Within DFT-LDA, NiBiSe3 [C2/m] (under an applied pressure of 4.5 GPa) is found to have a V/N of 20.6 Å³/atom.
Within r2SCAN meta-GGA, Zn3CdMgS5 [R3m] (remark: doubtful: it includes the strain energy of another functional's geometry) is found to have an E_form of -1.05 eV per atom.
Ag2GaAlO4 [C2/m] (at 10 GPa) was studied in HSE06@PBE, where its computed minimum direct band gap equals 3.051 eV.
Pb5S2Se3 [R-3m] was studied in DFT-LDA (remark: doubtful: the gap is so narrow that the bands may be inverted), where its CBM effective mass equals 0.10 m0.
Within revPBE, wurtzite copper monochloride (ε_[1-100] = +0.8%, uniaxial) is found to have a CBM effective mass of 0.29 m0. Experimentally, unstrained CuCl (phase not stated) has an electron mass of 0.43 m_e (weighted average over directions).
Within DFT (PBE), MoWSe6 [P4mm] is found to have a density of 4.159 g/cm^3, a mean NN distance of 2.353 Å, a length of lattice vector a of 6.687 Å, a c lattice constant of 6.729 Å and an average distance from the Se site to its first coordination shell of 2.414 Å.
Within MACE-MPA-0 (machine-learned potential), AlInO3 [R-3c] is found to have an elastic tensor component C44 of 77.74 GPa, a ν_VRH of 0.371, a longitudinal wave velocity of the polycrystalline aggregate of 6.276 km s⁻¹, a transverse wave speed cT in a polycrystalline solid of 2.844 km s⁻¹ and a Debye temperature ΘD from the average sound velocity of 439.4 K.
PbHgLi2 [P63/mmc] was studied in PET-OMat-S (machine-learned potential) (remark: without LO-TO splitting), where its ω_max(Γ) equals 312 1/cm.